Compound	Case	Theory	Remark	Result
reaction Ru(C6H6)(tmm)* → Ru(tmm)* + C6H6* on Ru(0001)	tmm: trimethylenemethane	harmonic transition-state theory on rev-vdW-DF2	this method missed its lab check on barriers; the path may rise further; only an estimate, as no saddle converged	decadic logarithm of the forward rate coefficient in s⁻¹ at 200 °C -0.3; decadic logarithm of the forward rate coefficient in s⁻¹ at 300 °C 1.8; decadic logarithm of the forward rate coefficient in s⁻¹ at 400 °C 3.3; log10 of the site-normalized backward rate constant in s⁻¹ at unit coverages, 300 °C -23.4; log10 of the fraction of gas-phase collisions with the surface that lead to reaction at 300 °C -0.1
Mo(OH)F4(a) → MoF4(a) + OH(a) on the molybdenum (110) surface	-	harmonic transition-state theory on r²SCAN+rVV10//rev-vdW-DF2	the same calculation in rev-vdW-DF2 missed its lab check on barriers	decadic logarithm of the forward rate coefficient in s⁻¹ at 200 °C 11.9; decadic logarithm of the forward rate coefficient in s⁻¹ at 300 °C 12.1; decadic logarithm of the forward rate coefficient in s⁻¹ at 400 °C 12.3; log10 of the site-normalized backward rate constant in s⁻¹ at unit coverages, 300 °C 6.5
bond scission of adsorbed CH2 that gives CH* and H* on rhodium (111)	-	harmonic transition-state theory on r²SCAN+rVV10//rev-vdW-DF2	the same calculation in rev-vdW-DF2 missed its lab check on barriers; the slab's lower magnetic state isn't used	decadic logarithm of the forward rate coefficient in s⁻¹ at 200 °C 13.0; decadic logarithm of the forward rate coefficient in s⁻¹ at 300 °C 13.1; decadic logarithm of the forward rate coefficient in s⁻¹ at 400 °C 13.1; log10 of the site-normalized backward rate constant in s⁻¹ at unit coverages, 300 °C 7.1
reaction H2* + F* → HF* + H* on Si-terminated C54-TiSi2(111)	-	harmonic transition-state theory on optB88-vdW//rev-vdW-DF2	the same calculation in rev-vdW-DF2 missed its lab check on barriers; DFT didn't follow the whole path	log10 of the forward rate constant in site⁻¹ s⁻¹ at 200 °C and unit coverages -3.3; log10 of the forward rate constant in site⁻¹ s⁻¹ at 300 °C and unit coverages -1.2; log10 of the forward rate constant in site⁻¹ s⁻¹ at 400 °C and unit coverages 0.3; log10 of the site-normalized backward rate constant in s⁻¹ at unit coverages, 300 °C 8.6